DFT results

Q: What does r2SCAN give for Hᵢ diffusion in α-alumina (space group R3̄c, #167) (path: the lowest for long-range travel, charge -1) (remark: not checked against measurements)?
A: The E_mig is 1.44 eV, the pressure derivative of the migration barrier, dE_m/dP is 2.2 Å³, the biaxial strain sensitivity of the activation energy for migration, (001) plane, tension positive is 13 meV/%, the (∂Em/∂ε)_min over orientations, uniaxial stress along [100], tension positive is -114 meV/% and the (∂Em/∂ε)_max over orientations, uniaxial stress along [100], tension positive is 64 meV/%.

Q: What does transition-state theory on HSE06-D3(BJ)//r²SCAN+rVV10 give for the reaction Mo(cht)(CO)3 → Mo(cht)(CO)2* + CO (Mo(cht)(CO)3 = tricarbonyl(cycloheptatriene)molybdenum) on a-SiO₂ slab with 4.1 surface OH per nm² (1.45 nm² surface unit cell, gas-phase pressure of 10 Pa) (remark: r2SCAN+rVV10 missed its lab check on sticking probabilities; one patch of a glass that a learned potential made; the slab has a lower form)?
A: The kB T² d ln k/dT for the reaction from the adsorbed state at 250 °C is 1.81 eV, the log10[k(250 °C)/s⁻¹] for the adsorbed precursor state reacting is -3.4, the log10 of the back-reaction rate constant in s⁻¹ at 250 °C is 9.9 and the log10 of the fraction of impinging molecules that react at 250 °C is -11.4.

Task: estimate the ωB97M-V//ωB97X-D3(BJ) result for the gas-phase dissociative electron attachment e⁻ + Fe(NO)2 → Fe(NO) + NO⁻ (remark: not checked against measurements; spin-contaminated; a ground state's spin is unsure).
Answer: thermodynamic energy threshold E_thr at 0 K 2.27 eV

Q: What does r²SCAN-D4//PBE0-D3(BJ) give for the gas-phase reaction AlCl2(NiPr2) → AlHCl2 + iPrN=CMe2 (remark: not checked against measurements; the saddle lies below the separated products)?
A: The one-step enthalpy of the transition state relative to the reactants at 298 K is 105.7 kJ/mol.